Simulation summary

β-phase Si3N4 (0001) surface functionalized with OH at 6.0 groups/nm² and NH at 6.0 groups/nm², etch step (*N)2(*NH)SiF + HF(g) → (*N)(*NH)SiF2 + *NH (HF breaking the Si-N back bond (to *N)), 1.50 nm² cell; transition-state theory on r²SCAN+rVV10 (remark: this method missed its lab check on barriers; a higher saddle may lie on the way; the saddle may be that of another motion; the surface is metastable, as it has a lower form); common logarithm of the rate coefficient in s⁻¹ for crossing the barrier from the adsorbed state at 25 °C -10.1; common logarithm of the rate coefficient in s⁻¹ for crossing the barrier from the adsorbed state at 250 °C -0.7; common logarithm of the rate coefficient in s⁻¹ for crossing the barrier from the adsorbed state at 600 °C 4.2
otherwise passivated Si(110):H surface, reaction Ga(CH3)2* + H* → GaCH3* + CH4(g) (elimination from an adsorbed fragment; the group's CH3 leaves with the other site's H) at two bonded surface atoms (Ge-Ga(CH3)2 and Ge-H), 1.25 nm² cell; transition-state theory on HSE06-D3(BJ)//r²SCAN+rVV10 with a ωB97M-V cluster correction (remark: not checked against measurements); log₁₀(k/s⁻¹) for barrier crossing at 400 °C -2.9; log₁₀(k/s⁻¹) for barrier crossing at 600 °C 0.8; log₁₀(k/s⁻¹) for barrier crossing at 800 °C 3.0; log₁₀(k/s⁻¹) for barrier crossing at 1000 °C 4.6
α-cristobalite SiO2(101) with 4.9 single silanols per nm², etch step (*CH2)SiF(CH3)2 + HF(g) + H2O(g) → *CH3 + H2O(g) + SiF2(CH3)2(g) (HF breaking the last Si-C back bond, with H2O as the proton's relay), 1.63 nm² cell; transition-state theory on HSE06-D3(BJ)//r²SCAN+rVV10 with a ωB97M-V cluster correction (remark: r2SCAN+rVV10 missed its lab check on barriers); common logarithm of the rate coefficient in s⁻¹ for crossing the barrier from the adsorbed state at 25 °C -21.1; common logarithm of the rate coefficient in s⁻¹ for crossing the barrier from the adsorbed state at 250 °C -6.8; common logarithm of the rate coefficient in s⁻¹ for crossing the barrier from the adsorbed state at 600 °C 0.8
otherwise unpassivated Si(001)-(2×1), reaction SiHCl2* → SiHCl* + Cl* (decomposition of an adsorbed fragment; the group's Cl moves to a surface Si atom that is three or more bonds from its site, and its Si atom bonds to a surface Si atom that is two bonds from its site) at the two atoms of one dimer (Si-SiHCl2 and Si-H), 2.36 nm² cell; transition-state theory on r²SCAN+rVV10 (remark: this method missed its lab check on barriers; a state with two lone dangling bonds may have a lower, spin-polarized form; the reference surface relaxed to a lower form); log10 of the rate constant in s⁻¹ at 400 °C 7.9; log10 of the rate constant in s⁻¹ at 600 °C 8.9; log10 of the rate constant in s⁻¹ at 800 °C 9.6; log10 of the rate constant in s⁻¹ at 1000 °C 10.0
unpassivated AlN(10-10) surface, reaction Ti(NMe2)4 → Ti(NMe2)3* + NMe2* (dissociative adsorption), 0.93 nm² cell; transition-state theory on ωB97M-V//r²SCAN+rVV10 (remark: r2SCAN+rVV10 missed its lab check on barriers; a lower path may exist; crowded by its periodic images); log10 of the rate coefficient in s⁻¹ for crossing the barrier out of the adsorbed state at 100 °C -2.5; log10 of the rate coefficient in s⁻¹ for crossing the barrier out of the adsorbed state at 200 °C 0.7; log10 of the rate coefficient in s⁻¹ for crossing the barrier out of the adsorbed state at 300 °C 2.8; log10 of the rate coefficient in s⁻¹ for crossing the barrier out of the adsorbed state at 400 °C 4.2
H-terminated Ge(111) (one H per surface Ge atom), etch step (*Ge)SiCl3 + HF(g) + H2O(g) → *GeH + H2O(g) + SiCl3F(g) (HF breaking the last Si-Ge back bond, with H2O as the proton's relay), 1.25 nm² cell; transition-state theory on HSE06-D3(BJ)//r²SCAN+rVV10 (remark: r2SCAN+rVV10 missed its lab check on barriers); common logarithm of the rate coefficient in s⁻¹ for crossing the barrier from the adsorbed state at 25 °C -20.0; common logarithm of the rate coefficient in s⁻¹ for crossing the barrier from the adsorbed state at 250 °C -7.1; common logarithm of the rate coefficient in s⁻¹ for crossing the barrier from the adsorbed state at 600 °C -0.4
hydroxylated monoclinic HfO2(-111), with 2.3 terminal OH and 2.3 bridging OH per nm², reaction O-H* + GeI4 → O-GeI3* + HI (first ligand exchange), 1.31 nm² cell; transition-state theory on rev-vdW-DF2//r²SCAN+rVV10 (remark: r2SCAN+rVV10 missed its lab check on barriers; the products lie above the transition state; the saddle may be that of another motion; this method's largest rise lies between other states); log10(k/s⁻¹) for barrier crossing from an intermediate at 100 °C 10.2; log10(k/s⁻¹) for barrier crossing from an intermediate at 200 °C 10.7; log10(k/s⁻¹) for barrier crossing from an intermediate at 300 °C 11.1; log10(k/s⁻¹) for barrier crossing from an intermediate at 400 °C 11.3
amorphous Al2O3 with an areal OH density of 7.2 groups/nm², reaction O-H* + AlMe3 → O-AlMe2* + CH4 (first ligand exchange), 1.11 nm² cell; transition-state theory on ωB97M-V//r²SCAN+rVV10 (remark: r2SCAN+rVV10 missed its lab check on barriers; one patch of a glass that a learned potential made); log10 of the rate coefficient in s⁻¹ for crossing the barrier out of the adsorbed state at 100 °C 7.3; log10 of the rate coefficient in s⁻¹ for crossing the barrier out of the adsorbed state at 200 °C 8.5; log10 of the rate coefficient in s⁻¹ for crossing the barrier out of the adsorbed state at 300 °C 9.2; log10 of the rate coefficient in s⁻¹ for crossing the barrier out of the adsorbed state at 400 °C 9.7
OH- and H-covered GaAs(110), each outermost Ga bearing one OH and each outermost As one H, reaction O-H* + Ti(NMe2)4 → O-Ti(NMe2)3* + HNMe2 (first ligand exchange), 1.35 nm² cell; transition-state theory on HSE06-D3(BJ)//r²SCAN+rVV10 (remark: r2SCAN+rVV10 missed its lab check on barriers); log10 of the rate coefficient in s⁻¹ for crossing the barrier out of the adsorbed state at 100 °C 9.6; log10 of the rate coefficient in s⁻¹ for crossing the barrier out of the adsorbed state at 200 °C 10.1; log10 of the rate coefficient in s⁻¹ for crossing the barrier out of the adsorbed state at 300 °C 10.5; log10 of the rate coefficient in s⁻¹ for crossing the barrier out of the adsorbed state at 400 °C 10.8
bare wz-ZnO(10-10) surface, reaction AlMe2* → AlMe* + Me* (further dissociation; following AlMe3 → AlMe2* + Me*; the grafted Al is bonded to two O and one Zn of the surface), 1.34 nm² cell; transition-state theory on RPBE//r²SCAN+rVV10 (remark: not checked against measurements); log10 of the rate constant in s⁻¹ at 100 °C 11.4; log10 of the rate constant in s⁻¹ at 200 °C 12.0
otherwise clean (10-10)-oriented GaN surface, reaction H* + H* → H2(g) (recombinative desorption) at two bonded surface atoms (B-H and N-H), 1.32 nm² cell; transition-state theory on ωB97M-V//r²SCAN+rVV10 (remark: r2SCAN+rVV10 missed its lab check on barriers); log10 of the rate constant in s⁻¹ at 700 °C 2.8; log10 of the rate constant in s⁻¹ at 900 °C 4.6; log10 of the rate constant in s⁻¹ at 1100 °C 5.9
hydroxylated bixbyite In2O3(111), OH_br density = 3.4 nm⁻² (br = bridging), reaction O-InMe2* → O-In(CH2)* + CH4 (hydrogen transfer between ligands; following O-H* + InMe3 → O-InMe2* + CH4; the grafted In is bonded to one O and one OH of the surface), 1.78 nm² cell; transition-state theory on HSE06-D3(BJ)//r²SCAN+rVV10 (remark: not checked against measurements; a spin crossing wasn't calculated; charge probably enters the slab's conduction band, so it's sensitive to the k-mesh and method; its electronic state is in doubt); log10 of the rate constant in s⁻¹ at 100 °C -18.5; log10 of the rate constant in s⁻¹ at 200 °C -11.8; log10 of the rate constant in s⁻¹ at 300 °C -7.4; log10 of the rate constant in s⁻¹ at 400 °C -4.3
Ta(110) with 0.8 Cl per nm² on its terrace, etch step *TaOCl2 + *Cl → TaOCl3(g) (the Ta is an adatom, and takes Cl from the terrace), 1.23 nm² cell; transition-state theory on RPBE//r²SCAN+rVV10 (remark: not checked against measurements; a higher saddle may lie on the way; the products lie above the transition state); log10 of the rate constant for crossing the barrier (in s⁻¹) at 25 °C 1.4; log10 of the rate constant for crossing the barrier (in s⁻¹) at 250 °C 6.3; log10 of the rate constant for crossing the barrier (in s⁻¹) at 600 °C 8.9